PBEsol run on AuAg8, (110) thin film, around 12 Å thick, {100} surface in the parent cubic setting, substitutional Cd on the outermost Ag sites finished: work function = 4.2 eV
LDA run on VCr3 (space group Cmcm), (001) surface, 6.0 Å film finished: work function = 5.1 eV
PBEsol run on Ti2InS (space group R3m), (11-20) facet, film thickness 10.0 Å finished: work function = 3.7 eV
HSE06 run on TiRu5Si4 (space group P4/mmm), (101) facet, film thickness 5.8 Å finished: work function = 4.1 eV
AM05 run on BaLa2O2 (space group I4/mmm), (101) facet, film thickness 12.2 Å finished: work function = 0.6 eV
PBEsol run on Ir8Co (space group I4/mmm), (110) facet, film thickness 11.4 Å finished: work function = 5.6 eV
BLYP run on La3Pd2CuAl3 (space group P-62m), (10-10) facet, film thickness 12.5 Å finished: work function = 1.6 eV
r2SCAN run on Pd3Ni7 (space group C2/m), (110) facet, film thickness 10.4 Å finished: work function = 4.6 eV
HISS run on Ni4Zn3Ge (space group I4/mmm), (100) surface, 7.7 Å film finished: work function = 4.5 eV
HSE06 run on HfTiV2O8, (100) thin film, ~10 Å thick, indexed on the ordered crystal's axes, outermost O replaced by S (remark: doubtful: the k-mesh, or the interpolation on it, may be too coarse) finished: work function = 6.4 eV
HSE06 run on HfCo2Al5 (space group I4/mmm), (100) surface, 7.9 Å film finished: work function = 4.5 eV
HSE06 run on Ta4NbC5, (001) film, about 9 Å thick finished: work function = 3.4 eV